Computed values

Q: What does r2SCAN give for Ti6CuGa2 (space group P-62m, No. 189)?
A: The mass density is 5.59 g/cm^3.

Task: estimate the r2SCAN result for CrMnFeGa (space group I-4m2).
Answer: mass density 7.26 g/cm^3

Task: estimate the r2SCAN+rVV10 result for Ba2BiSbSe5 (space group Cmc21, No. 36).
Answer: mass density 5.95 g/cm^3

Task: estimate the r2SCAN result for La2Ni3PtAs4 (space group P-4m2).
Answer: mass density 8.90 g/cm^3

Task: estimate the r2SCAN+U result for RbFeMo2O8 (space group P-3m1).
Answer: mass density 3.63 g/cm^3

Q: What does r2SCAN give for Y2Pd3Au3 (space group R32, No. 155) (remark: elastically unstable)?
A: The mass density is 11.9 g/cm^3.

Q: What does r2SCAN give for La4RhZn3 (space group P4/mmm)?
A: The mass density is 6.93 g/cm^3.

Task: estimate the r2SCAN result for Sr2MgPt4Sn3 (space group P-4m2, No. 115).
Answer: mass density 9.71 g/cm^3

Q: What does r2SCAN+U give for CrPaGe2O8 (space group I-4m2, No. 119)?
A: The mass density is 6.34 g/cm^3.

Task: estimate the r2SCAN result for V4CoPt5 (space group Pmmm, No. 47).
Answer: mass density 14.6 g/cm^3

Q: What does r2SCAN give for Ba2Mg4GaSn3 (space group P-4m2)?
A: The mass density is 4.65 g/cm^3.

Task: estimate the r2SCAN+rVV10 result for CaTiSe3 (space group P63/mmc, No. 194).
Answer: mass density 4.56 g/cm^3

Q: What does r2SCAN give for Y3SeO7 (space group C2221, No. 20)?
A: The mass density is 5.33 g/cm^3.

Task: estimate the r2SCAN+rVV10 result for C6H4LiNO3 (space group C2/c, No. 15).
Answer: mass density 1.60 g/cm^3

Task: estimate the r2SCAN result for Ni7Pt5 (space group Pmmm, No. 47).
Answer: mass density 15 g/cm^3

Task: estimate the r2SCAN result for La12Rh6Sn (space group Im-3, No. 204).
Answer: mass density 7.15 g/cm^3